Calculated properties

[HSE06] Rb3LuSc2Po6 [C2/m]: theoretical density = 6.533 g/cc, mean NN distance = 3.216 Å, a-axis length = 7.749 Å, unit-cell parameter b = 13.42 Å, unit cell dimension c = 9.053 Å, lattice parameter β (conventional cell) = 106.6 degrees
[mBEEF] MgNb2Ir3(101) surface [P4/mmm], 11.3 Å film: DOS within ~0.2 eV of EF = 0.655 states/eV per atom
[r2SCAN+SOC] Pb3SnS4(010) surface [C2/m], 8.3 Å film: computed minimum direct band gap = 1.103 eV
[TM] Mn5Te6 [R-3]: magnetic moment per atom = 1.62 μB/atom
[PBEsol] Sr2CoZnO2Se2 [Cm], neutral Vac(Co), 32-atom cell, from the pure elements: energy of formation = 0.96 eV
[r2SCAN] MgCd3S4 [P3m1], Cu substituting for Mg, 1 in 4: a-axis length = 4.121 Å, unit cell dimension c = 13.31 Å, average distance from the dopant site to its 4 nearest neighbors = 2.360 Å, ΔV/V (per-atom volumes) = -1.278 %
[PBEsol] Na4SiCN4 [C2/m]: theoretical density = 2.193 g/cc, mean NN distance = 1.808 Å, a-axis length = 11.43 Å, unit-cell parameter b = 4.995 Å, unit cell dimension c = 5.022 Å, lattice parameter β (conventional cell) = 96.32 degrees
[mBEEF] Mg3HgTe3Se [R3m]: E_form = -0.90 eV atom⁻¹